Formula & Symmetry & Functional & Minimum optical phonon frequency ω_min at the Γ point (imaginary modes negative) [cm^-1] \\
\hline
monoclinic ordered W₀.₂₅Mo₀.₇₅ & P2/m, monoclinic & PBEsol & 143.5 \\
orthorhombic W₂CoNi & Pmmm, orthorhombic & PBE & 81.48 \\
tetragonal Ba₂HfPbO₆ & P4/mmm, tetragonal & r2SCAN & 78.85 \\
hexagonal ordered Ge₀.₇₅Sn₀.₂₅ & P6̄m2, hexagonal & LDA & 38.86 \\